[LDA] wurtzite AlN with Gd on 33.3% of the cation sites, (0001) film at +3% biaxial strain, one quasi-random Al32Gd16N48 cell (remark: the same calculation in r2SCAN+rVV10 missed its lab check): kt^2 = 18.3 %
[r²SCAN] 180° domain wall on (010) in polar orthorhombic (Pca21) ZrO₂, with the tetragonal pattern kept and the polar layers in register (remark: not checked against measurements): difference in polarization between the two sides of the wall, O staying in its cation tetrahedron = 103.1 μC/cm²